First-principles data

Crystal; Symmetry; System; Functional; Mean transverse strain [%]
MgZn3SnO6; R3m; -1% uniaxial strain along [1-100]; PBE; 0.396
Si₂CGe; P3m1; -1.5% strain applied along the [0001] axis; PBE; 0.677
lead zirconate titanate 50/50 (Pb₂ZrTiO₆); P4mm; -1% strain applied along the [110] axis; PBEsol; 0.429
InY₃N₄; R3̄m; -2.4% strain applied along the [0001] axis; r²SCAN; 0.524
InGaAl2O6; R3; -1.5% uniaxial strain along [11-20]; PBEsol; 0.459
Cd7ZnS4Te4; R3m; +1% uniaxial strain along [0001]; PBEsol; -0.325
InAuBaAs₂; P3m1; -1.5% strain applied along the [0001] axis; PBEsol; 0.258
PtCo₂Nb; P4/mmm; -2% strain applied along the [110] axis; PBEsol; 0.553
SnGeO₂; P4/nmm; +1% strain applied along the [110] axis; rev-vdW-DF2; -0.140
PtNi2; I4/mmm; -1.6% uniaxial strain along [110]; PBE; 0.654
SrFeCO2; P4/mmm; -1.5% uniaxial strain along [001]; PBEsol; 0.284
SbTaS₂Se₂; P6̄m2; -0.5% strain applied along the [112̄0] axis; PBE+D3(BJ); 0.121